- rhombohedral Sc5Se6S2 (R-3m): r2SCAN+rVV10 calculated band gap Eg 0.00 eV
- RbHfAsS (R3m): r2SCANh calculated band gap Eg 1.14 eV
- RbNaLiTlF6 (P21): r²SCAN calculated band gap Eg 4.16 eV
- Dy3Al5O12 garnet: DD-RSH-CAM (remark: 4f levels left out) calculated band gap Eg 8.03 eV